First-principles data

CuInGeSe4 (101) surface [I-4], top layer a half-occupied layer of Se, then Cu, Se and Ge and, on the other side, top layer a half-occupied layer of Se, then Se and In / r2SCAN+rVV10 / mean surface energy: 0.69 J/m² / mean tensile surface stress averaged over directions: 0.3 N/m
Cs3AlO3 (110) surface [P21/c], top layer Cs (out of CsO), then O, Cs (out of CsO), O, Cs, Al and 2 O and, on the other side, top layer Cs, then Cs, O (out of CsO), CsO, Cs, AlO, O, AlO, Cs, O (out of CsO) and CsO / r2SCAN / mean surface energy: 0.25 J/m² / mean tensile surface stress averaged over directions: 0.2 N/m
LaMgFe2Al7 (110) surface [Pbam], top layer Fe, then Al and, on the other side, top layer Al, then MgFeAl / r2SCAN / mean surface energy: 1.45 J/m² / mean tensile surface stress averaged over directions: 0.8 N/m
YCo4B [P6/mmm], (10-10) surface, ending in Y2Co2 over CoB and, on the other side, ending in CoB over 4 Co / r2SCAN / mean surface energy: 2.14 J/m² / mean tensile surface stress averaged over directions: 1.8 N/m
Sc3Te4 (001) surface [C2/m], top layer a half-occupied layer of Sc, then Te / r2SCAN+rVV10 / mean surface energy: 0.99 J/m² / mean tensile surface stress averaged over directions: -0.1 N/m
Ni5InP (100) surface [P4/mmm], top layer Ni2In, then Ni3P and, on the other side, top layer Ni3P, then Ni2In / r2SCAN / mean surface energy: 1.98 J/m² / mean tensile surface stress averaged over directions: 1.9 N/m
Ca4As2S (001) surface [I-42d], top layer a half-occupied layer of S, then 2 Ca / r2SCAN / mean surface energy: 0.81 J/m² / filled surface states above valence top: 0.19 eV / empty surface states below conduction bottom: 0.96 eV / mean tensile surface stress averaged over directions: 0.1 N/m
Rh7Bi4S4 [C2/m], (20-1) surface, ending in 2 Rh over Bi and, on the other side, ending in Bi over Bi and RhS2 / r2SCAN / mean surface energy: 0.92 J/m² / mean tensile surface stress averaged over directions: 2.7 N/m
EuCuIn4 (001) surface [Cmcm], top layer In, then In and In and, on the other side, top layer EuCuIn, then In / r2SCAN / mean surface energy: 0.86 J/m² / mean tensile surface stress averaged over directions: 0.4 N/m
BaAg2SnTeSe3 (01-1) surface [P1], top layer a half-occupied layer of Ba, then Se / r2SCAN+rVV10 / mean surface energy: 0.51 J/m² / mean tensile surface stress averaged over directions: 0.1 N/m
YbHgSn (0001) surface [P63mc], top layer a half-occupied layer of Yb, then Hg and, on the other side, top layer a half-occupied layer of Yb, then Sn / r2SCAN / mean surface energy: 0.90 J/m² / mean tensile surface stress averaged over directions: 0.2 N/m
Y3Ru4Ge13 (210) surface [Pm-3n], top layer Ge (out of 3 Ge), then Ge and, on the other side, top layer 2 Ge (out of 3 Ge), then Ge / r2SCAN / mean surface energy: 1.14 J/m² / mean tensile surface stress averaged over directions: 0.7 N/m
Nb4SnC2P (10-10) surface [P-6m2], top layer Sn (out of Nb2Sn), then 2 Nb (out of Nb2P) and 2 C and, on the other side, top layer P (out of Nb2P), then 2 Nb (out of Nb2Sn) and 2 C / r2SCAN / mean surface energy: 1.85 J/m² / mean tensile surface stress averaged over directions: 2.5 N/m
La3Nb8O24 (20-1) surface [C2/m], top layer O, then O and Nb2O2 and, on the other side, top layer 2 O, then Nb2O4 / r2SCAN / mean surface energy: 1.11 J/m² / mean tensile surface stress averaged over directions: 0.9 N/m
Zr3Al3C5 (0001) surface [P63/mmc], top layer Al, then C and, on the other side, top layer AlC, then Al / r2SCAN / mean surface energy: 1.78 J/m² / mean tensile surface stress averaged over directions: 2.5 N/m
Ga27As26N (10-1) surface [P1], top layer Ga8As9, then Ga / r2SCAN / mean surface energy: 0.70 J/m² / mean tensile surface stress averaged over directions: 0.7 N/m
Zn3BeTe4 (210) surface [P-43m], top layer a half-occupied layer of Zn, then Te, Zn (out of ZnBe) and Te and, on the other side, top layer Be (out of ZnBe), then Te, a half-occupied layer of Zn and Te / r2SCAN+rVV10 / mean surface energy: 0.57 J/m² / empty surface states below conduction bottom: 0.13 eV / mean tensile surface stress averaged over directions: 0.1 N/m
FeSi-type PtAl (111) surface, top layer 3 Al, then 3 Pt and, on the other side, top layer Pt, then Al / r2SCAN / mean surface energy: 2.09 J/m² / mean tensile surface stress averaged over directions: 2.1 N/m
Sc4PdAgZn2 (0001) surface [R-3m], top layer Ag, then Sc and, on the other side, top layer Sc, then Zn / r2SCAN / mean surface energy: 1.43 J/m² / mean tensile surface stress averaged over directions: 0.5 N/m
SrAgGa (0001) surface [P-6m2], top layer Sr, then AgGa and, on the other side, top layer AgGa, then Sr / r2SCAN / mean surface energy: 0.78 J/m² / mean tensile surface stress averaged over directions: 0.3 N/m
omega-titanium (10-10) surface, top layer Ti, then Ti / r2SCAN / mean surface energy: 2.36 J/m² / mean tensile surface stress averaged over directions: 0.8 N/m; vs measured: Ti (P63/mmc): mean surface energy 1.7 J/m²
CdZn3Se4 (010) surface [Amm2], top layer CdZnSe2, then Se and, on the other side, top layer Se, then 2 Zn / r2SCAN+rVV10 / mean surface energy: 0.51 J/m² / mean tensile surface stress averaged over directions: 0.4 N/m
ZrNi4Zn [F-43m], (110) surface, ending in 2 Ni over ZrNi2Zn and, on the other side, ending in ZrNi2Zn over 2 Ni / r2SCAN / mean surface energy: 2.26 J/m² / mean tensile surface stress averaged over directions: 1.9 N/m
La7Pt3 (0001) surface [P63mc], top layer a half-occupied layer of La, then 3 La and, on the other side, top layer a half-occupied layer of La, then 3 Pt / r2SCAN / mean surface energy: 0.87 J/m² / mean tensile surface stress averaged over directions: 0.2 N/m
Mg2TiRh5B2 [P4/mbm], (210) surface, ending in RhB2 (out of Rh2B2) over Rh and, on the other side, ending in Rh (out of Rh2B2) over Mg, Mg, TiRh3, Mg, Mg, Rh2B2 and Rh / r2SCAN / mean surface energy: 2.21 J/m² / mean tensile surface stress averaged over directions: 0.7 N/m
Ni3Sn(PO4)4 (10-1) surface [Pm], top layer a half-occupied layer of O, then 2 O and O and, on the other side, top layer a half-occupied layer of O, then NiO / r2SCAN / mean surface energy: 0.85 J/m² / filled surface states above valence top: 0.22 eV / mean tensile surface stress averaged over directions: -1.5 N/m
La4As3 [I-43d], (211) surface, ending in La over La and As and, on the other side, ending in La over As / r2SCAN+rVV10 / mean surface energy: 1.09 J/m² / mean tensile surface stress averaged over directions: 0.7 N/m
Y4GeSi3 (001) surface [Pmm2], top layer Y, then Si, Si, Y, Y and Si and, on the other side, top layer Y, then Ge / r2SCAN / mean surface energy: 1.05 J/m² / mean tensile surface stress averaged over directions: 1.2 N/m
Zr6ZnSn (110) surface [Pm-3], top layer ZnSn, then 2 Zr and, on the other side, top layer 2 Zr, then 2 Zr and 2 Zr / r2SCAN / mean surface energy: 1.77 J/m² / mean tensile surface stress averaged over directions: 1.5 N/m
Al17O21N3 (101) surface [P1], top layer Al, then AlO4, Al, Al2O3 and N and, on the other side, top layer Al2O3, then O / r2SCAN / mean surface energy: 2.03 J/m² / mean tensile surface stress averaged over directions: -0.3 N/m
Sr2Pt4Ga3Al (101) surface [P-4m2], top layer a half-occupied layer of Sr, then PtAl and, on the other side, top layer a half-occupied layer of Sr, then PtGa / r2SCAN / mean surface energy: 1.09 J/m² / mean tensile surface stress averaged over directions: 1.4 N/m
KBaFeO3 (021) surface [Cmce], top layer BaFeO2, then K and, on the other side, top layer Ba, then O / r2SCAN+U / mean surface energy: 0.65 J/m² / filled surface states above valence top: 0.25 eV / empty surface states below conduction bottom: 1.70 eV / mean tensile surface stress averaged over directions: 0.5 N/m